Computed values

formula  symmetry  system  method  median free path (heat carriers) [nm]  median speed (heat carriers) [km/s]  median lifetime (heat carriers) [ps]
Ti2FePtSb2  I-42d  at 600 K  r2SCAN  40  2.6  13